Simulation summary

| crystal | symmetry | case | theory | mean outward shift of the defect site's first shell of neighbours [Å] | largest shift of a host atom [Å] |
|---|---|---|---|---|---|
| MgRh4Zn2Ge | P4/mmm | neutral Ge vacancy, 32-atom cell | r2SCAN meta-GGA | 0.030 | 0.094 |
| monoclinic As3Nb4P3Ta2 | C2 | neutral phosphorus-on-arsenic antisite (PAs) (next to 4 Nb and 2 Ta), 36-atom cell | r2SCAN meta-GGA | -0.043 | 0.044 |
| hexagonal Al2BFe6 | P-62m | neutral boron-on-aluminum antisite (BAl), 27-atom cell | r2SCAN meta-GGA | -0.181 | 0.248 |
| Ta2RuFe3 | P63/mmc | neutral Fe vacancy, 36-atom cell | r2SCAN meta-GGA | -0.039 | 0.178 |
| monoclinic ordered In0.6Al0.4Sb | Cm | neutral indium-on-aluminum antisite (InAl) (site 1 of 2), 30-atom cell | r2SCAN meta-GGA | 0.123 | 0.137 |
| trigonal AlO9Sr3Ti2 | P-3m1 | neutral oxygen vacancy (VO) (next to 2 Ti), 45-atom cell | r2SCAN meta-GGA | 0.176 | 0.178 |
| trigonal Al2C2CrTa3 | P3m1 | neutral tantalum-on-chromium antisite (TaCr), 32-atom cell | r2SCAN meta-GGA | 0.053 | 0.136 |
| ZrRhPdAu | Pmmm | neutral Au vacancy, 32-atom cell | r2SCAN meta-GGA | -0.057 | 0.109 |